low-density a-InGaZnO$_4$ model with ρ = 4.75 g·cm⁻³, In atom (bonded to 5 O; 2.49 Å from the defect) at an O vacancy holding two H (charge +2; as one H on metal and a hydroxyl; the missing O was bonded to 2 In, 1 Ga and 1 Zn; nearest metals Ga at 1.9 Å, In at 2.2 Å, In at 2.6 Å, Zn at 2.6 Å and Zn at 3.5 Å) by LAK on r2SCAN geometries (remark: such values missed their lab check, which had only other elements; a learned potential made the glass) -> ¹¹⁵In quadrupolar coupling constant C_Q 180 MHz